crystal, symmetry, case, functional, remark, highest phonon wavenumber at q = 0 (without LO–TO splitting) [cm-1]
Cd3Zn3S2Te4, "Cm, No. 8", biaxially strained by +0.5% in the (001) plane, Stillinger-Weber (force field), without LO-TO splitting, 396
W3MoS5Se3, "P3m1, No. 156", +1.6% axial strain along [11-20] at fixed cross-section, HSE06+D3(BJ), without LO-TO splitting, 492
Be3Hg2ZnSe6, "P3m1, No. 156", with the lattice vectors of Be3Hg2ZnS6, SevenNet-l3i5+D3(BJ) (machine-learned potential), without LO-TO splitting, 639
AlInTeS5, "P1, No. 1", with the lattice vectors of InGaTeS5, PBEsol, without LO-TO splitting, 469
BaAu2Ga2, "I4/mmm, No. 139", +2.25% axial strain along [001] at fixed cross-section, HSE12, without LO-TO splitting, 158
SnBrI3, "P21, No. 4", at 3 gigapascals, r²SCAN+D3(BJ), doubtful; without LO-TO splitting, 263
β-molybdenum monoboride, -, biaxially strained by +1.2% in the (100) plane, HSE06, without LO-TO splitting, 665
TiCoNiAl, "F-43m, No. 216", -, PET-OMat-S (machine-learned potential), without LO-TO splitting, 324
Al4PAsSb2, "R3m, No. 160", [1-100]–[11-20] shear strain: +2.4%, PET-MAD-S 1.6 (machine-learned potential), without LO-TO splitting, 422
NiAl, P63/mmc, -, HSE06, without LO-TO splitting, 309
SrHOBr, "P63mc, No. 186", -, vdW-DF2, without LO-TO splitting, 3459
Sc3YO6, R-3, -, PBEsol, without LO-TO splitting, 665